amorphous InGaZnO4 of low density (5.53 g/cm³), O atom (bonded to 2 Ga and 1 Zn; 3.51 Å from the defect) at interstitial H (charge -1; as H on metal; nearest metals In at 1.9 Å, In at 2.0 Å, Zn at 2.2 Å, Ga at 3.2 Å and Zn at 3.3 Å)
functional: HSE06 on r2SCAN geometries
remark: such values missed their lab check; a learned potential made the glass; usually not the lowest form at this charge
¹⁷O quadrupole coupling C_Q (eQV_zz/h): 5.59 MHz

copper (100) surface, bare before adsorption, with 15.8 × 10¹⁴ Br atoms/cm² adsorbed, reaction 1/2 Br2(g) → Br(surface), periodic surface cell, 1.01 nm² in area
functional: rev-vdW-DF2//r2SCAN+rVV10
remark: r2SCAN+rVV10 missed its lab check; a rebuilt layer, which a real surface needn't reach
ΔE$_r$ averaged over coverage from 0 to this value: -1.18 eV
average reaction energy from 11.8 per nm² to this coverage: -0.67 eV

monoclinic HfO$_2$ [P2$_1$/c, #14], gold at the hafnium position (Au$_\text{Hf}$), total spin moment of 1 μB in the -4 charge state and 0 μB in the -5 charge state
functional: HSE06
remark: it has rearranged away from the named sites; one charge is never the lowest (negative U); an unsure charge correction; the host also self-traps holes; such values missed their lab check
emission FWHM at 0 K for hole capture in charge state -5: 0.45 eV

YAG (Y$_3$Al$_5$O$_{12}$) [Ia$\bar{3}$d, #230], interstitial silicon atom (Si$_\text{i}$)
functional: HSE06
remark: a lower state may be missing; the host's gap may be too narrow; this method missed its lab check
(2+/4+) charge transition level above the VBM: 3.74 eV
(2+/4+) charge transition level below the CBM: 2.55 eV
(0/2+) charge transition level above the VBM: 5.17 eV
(0/2+) charge transition level below the CBM: 1.13 eV

amorphous SiO2 with 4.1 OH per nm², reaction OH* + iPrOH → OiPr* + H2O (iPrOH = isopropanol), 1.45 nm² cell
functional: rev-vdW-DF2//r2SCAN+rVV10
remark: not checked against measurements; one patch of a glass that a learned potential made; the slab has a lower form
reaction energy between isolated reactants and isolated products: -0.14 eV

gaseous Cu(PH3), name: (phosphine)copper
functional: ωB97M-V without VV10//ωB97X-D3(BJ)
dipole moment μ: 4.00 D

otherwise H-passivated Ge(001)-2×1 surface, reaction H2Se(g) → SeH* + H* (dissociative adsorption) at the two atoms of one dimer (bare Ge and bare Ge), slab model with a 2.56 nm² lateral cell
functional: r2SCAN+rVV10
transition-state interatomic distance of the Se–Ge bond made in the reaction: 2.61 Å
transition-state interatomic distance of the H–Ge bond made in the reaction: 2.17 Å
d(Se–H) at the TS (bond cleaved): 1.60 Å
lower bound on ν‡ (imaginary mode, absolute value): 141 cm⁻¹

Cu adatom on freestanding 1H-MoS$_2$ (monolayer) with one Mo atom substituted by Nb
functional: RPBE on r2SCAN+rVV10 geometries
remark: not checked against measurements
through-sheet diffusion barrier from where the atom lands: 5.09 eV

a (100) superlattice of rutile TiO2 and GeO2, 5 and 1 cation planes in turn, stress-free, space group P2/m, the ideal rutile cell's axes
functional: LDA
remark: the same calculation in r2SCAN+rVV10 missed its lab check; undoped rutile TiO2 comes out much too soft
ω$_{soft}$ (E ∥ a): 210 cm⁻¹
ω$_{soft}$ (E ∥ b): 171 cm⁻¹
soft-mode wavenumber along c: 86 cm⁻¹
fractional soft-mode contribution to ε$_{ion}$ along a: 0.75
ratio of the soft-mode dielectric strength to the ionic permittivity along b: 0.30
Δε$_{soft}$/ε$_{ion}$ along c: 0.14

CO2 adsorbed on bare RuAl(110), coverage 1.00 per nm², intact
functional: vdW-DF2
shortest bond from adsorbate C to surface Ru: 2.10 Å

TaPt$_2$ [Cmcm, #63], DFT structure at the r2SCAN level, a axis longest and c shortest
functional: LAK + Boltzmann transport with a constant mean free path
remark: not checked against measurements
Δρ$_⊥$/ρ$_0$ (orbital, averaged over three axes, Bλ = 100 T·nm): 0.51 %
Δρ$_⊥$/ρ$_0$ (orbital, averaged over three axes, Bλ = 1000 T·nm): 25 %
ordinary (orbital) longitudinal magnetoresistance averaged over three axes at a field–mean-free-path product of 100 T nm: 0.26 %
ordinary (orbital) longitudinal magnetoresistance averaged over three axes at a field–mean-free-path product of 1000 T nm: 8.5 %

gas-phase dissociative electron attachment e⁻ + Ti(SiMe3)Cl3 → TiCl3⁻ + SiMe3
functional: r2SCAN-D4//ωB97X-D3(BJ)
remark: not checked against measurements
thermochemical reaction threshold ΔE(0 K): 0.05 eV

SiO$_2$ on the {0001} faces of 4H-SiC (structural model 4), O atom (bonded to 1 H at 1.01 Å and 2 Si at 1.76 to 1.77 Å; 3.2 Å from the defect's centre; 0.9 Å into the amorphous SiO2 from the interface at the Si face (0001) of 4H-SiC) at a regular C-C bond (charge +2; 1.2 Å into the 4H-SiC from the interface at the Si face (0001) of 4H-SiC) in a stack
functional: HSE06 ΔSCF
remark: atoms' shifts narrowly missed their lab check; one small model of the interface; a bond of the stack has broken
O 1s CLS vs. mean BE inside defect-free a-SiO$_2$: 2.61 eV

Si$_{0.5}$Ge$_{0.5}$(100)-(2×1):H (one H bonded to each dimer atom), band of the Mo-Cl stretch of Cl bonded to Mo (mixed with the skeletal bend at Mo bonded to Cl, two O and Si; one mode per cell) at the reacting site after the step Si-H* + MoO2Cl2 → Si-MoO2Cl* + HCl, computational cell 1.2 nm² in area
functional: rev-vdW-DF2
remark: one random arrangement of the alloy; the product may have lower forms
harm. freq.: 415 cm⁻¹

Ga$_2$O$_3$ in the amorphous phase, O atom (bonded to 3 Ga; 2.80 Å from the defect) at an O vacancy holding two H (charge +2; as one H on metal and a hydroxyl; the missing O was bonded to 3 Ga; nearest metals Ga at 1.8 Å, Ga at 1.9 Å, Ga at 2.4 Å, Ga at 3.1 Å and Ga at 3.5 Å)
functional: LAK on r2SCAN geometries
remark: such values missed their lab check; a learned potential made the glass
¹⁷O quadrupole coupling C_Q (eQV_zz/h): 4.51 MHz

Σ9 (111)/(-1-15)[1-10] asymmetric tilt grain boundary in bcc Mo
functional: r2SCAN
remark: not checked against measurements
ideal work of separation: 4.34 J/m2

Ge-doped 4H-SiC (P6₃mc, 0.781% of C sites substituted, 3.8×10²⁰ cm⁻³), neutral impurity under periodic boundary conditions, cubic-like (k) site surrounded by 4 Si, site-symmetry group 3m, cell held at the undoped r2SCAN lattice, without spin-orbit coupling
functional: LAK on r2SCAN geometries
remark: not checked against measurements; another form is close in energy, and other methods may prefer it; the valence band edge is ill-defined
doping-induced shift of the lowest VBM-derived level: -0.068 eV
spectral weight of the lowest sublevel of the split valence band edge: 76 %
energy shift upon doping of the second-lowest component of the split valence band maximum: 0.447 eV
spectral weight w of the second-lowest-lying state split from the VB edge: 19 %

a free-standing (01-12) film of 6 cation layers cut from α (corundum, R-3c) Al2O3, indexed on a 4.8 × 4.8 × 13.0 Å cell, bare
functional: r2SCAN+rVV10
remark: not checked against measurements
tensile surface stress along the 4.75 Å in-plane lattice vector (compression negative): 0.06 N/m
surface stress component perpendicular to the 4.75 Å axis (positive in tension): 1.62 N/m
unsigned shear surface stress along the cell's 4.75 Å side: 0.00 N/m

zinc blende AlN with Mg on 4.17% of the cation sites and Si on 4.17% of the cation sites, stress-free, one quasi-random Al44Mg2Si2N48 cell
functional: r2SCAN+rVV10
remark: not checked against measurements
relative energy with respect to the wurtzite phase: 56.1 meV per formula unit

Aurivillius-phase SrBi$_2$Ta$_2$O$_9$ [Cmc2$_1$, #36], hafnium at the bismuth position (Hf$_\text{Bi}$)
functional: DD-RSH-CAM
remark: a further charge may be stable; this method missed its lab check
most positive stable charge: 1 e
lowest charge state that is stable: 0.00 e

SiFN(CH$_3$)$_2$(ads) → SiN(CH$_3$)$_2$(ads) + F(ads) on NiSi(111) with mixed Ni/Si termination
functional: harmonic transition-state theory on RPBE//rev-vdW-DF2
remark: the surface itself rearranges
200 °C forward rate constant, log10(k/s⁻¹): 6.0
300 °C forward rate constant, log10(k/s⁻¹): 7.3
400 °C forward rate constant, log10(k/s⁻¹): 8.3

a regular Ga-O bond near the interface of amorphous HfO2 on amorphous InGa3Zn2O8, 2.2 Å into the amorphous InGa3Zn2O8 from interface 1, total charge 0, reaction: Ga-O + H2 → Ga-H + H-O
functional: r2SCAN+rVV10
remark: one path at one site in one model; the bonds that change differ from those named; not checked against measurements
E$_a$ (forward): 1.38 eV
barrier height for the reverse reaction: 1.39 eV
energy of reaction (final minus initial state): -0.01 eV

monoclinic ZrO$_2$ [P2$_1$/c, #14], rhodium at the zirconium position (Rh$_\text{Zr}$)
functional: HSE06
remark: less sure for a partly filled d or f shell; a charge may not be stable; the host's gap may be too narrow
(2-/-) charge transition level above the VBM: 4.01 eV
(2-/-) charge transition level below the CBM: 1.25 eV
(3-/2-) charge transition level above the VBM: 4.09 eV
(3-/2-) charge transition level below the CBM: 1.18 eV

an isolated pair of neutral Cr and Te atoms, lowest electronic state found, spin-unrestricted
functional: scalar-relativistic r2SCAN
N$_α$ − N$_β$ at R = 0.9 Å: 2
N$_α$ − N$_β$ at R = 1 Å: 2
N$_α$ − N$_β$ at R = 1.1 Å: 4
N$_α$ − N$_β$ at R = 1.2 Å: 4
N$_α$ − N$_β$ at R = 1.3 Å: 6
N$_α$ − N$_β$ at R = 1.4 Å: 6